Calculated properties

tetragonal P4mm BaTiO3(001) ferroelectric capacitor with Fe(001) electrodes under short-circuit boundary conditions, 16 cation planes thick, ending in TiO2 below and BaO above, bcc Fe strained to fit the film, abrupt single-domain model, polarized away from the top interface, planes counted from the interface that the polarization points away from / r2SCAN+rVV10 (remark: not checked against measurements) / g(E_F) for cation layer 13 0.0011 per eV per cation / g(E_F) for cation layer 14 0.059 per eV per cation / g(E_F) for cation layer 15 0.0027 per eV per cation / g(E_F) for cation layer 16 0.19 per eV per cation